Computed values

CuRhAs₄ (#10) by r2SCAN+rVV10 → density 7.31 g/cm³, cohesive energy 3.91 eV/atom, states at Fermi level 0.395 per eV per atom
C15 Laves phase Rh₂Ba by PBE → density 9.21 g/cm³, cohesive energy 4.55 eV/atom, states at Fermi level 1.66 per eV per atom
Th2InGe2 (P4/mbm) by r²SCAN → density 9.64 g/cm³, energy above competing phases 98 meV/atom, cohesive energy 5.05 eV/atom, states at Fermi level 0.70 per eV per atom
InZnIO₆ (#150) by r2SCAN+rVV10 → density 6.42 g/cm³, energy above competing phases -85 meV/atom, cohesive energy 3.69 eV/atom
SnRhCuS₄ (#74) by r²SCAN → density 5.25 g/cm³, energy above competing phases -62 meV/atom, cohesive energy 4.08 eV/atom
Sn₃Ir₃B (#189) by r²SCAN → density 13.02 g/cm³, energy above competing phases 228 meV/atom, cohesive energy 5.40 eV/atom, states at Fermi level 0.50 per eV per atom
NaLiAgTaS4 (I222) by r2SCAN+rVV10 → density 4.42 g/cm³, energy above competing phases 53 meV/atom, cohesive energy 4.36 eV/atom
Na2Sn2O3 (Pmc21) by r²SCAN → density 4.43 g/cm³, energy above competing phases 149 meV/atom, cohesive energy 3.96 eV/atom